Computed values

α-Si3N4 in P31c, Al interstitial by DD-RSH-CAM -> nearest-neighbour Al–N distance, charge state -5 1.81 Å